Compound & Theory & Shortest interfacial contact distance [angstrom] & Dipole potential step across the interface [eV] \\
\hline
Mo2GaC(10-10)/ZnSnAs2(101) & r2SCAN+rVV10 & 2.28 & -0.269 \\
CuAu3(100)/BiOF(001) & r2SCAN+rVV10 & 2.04 & 0.725 \\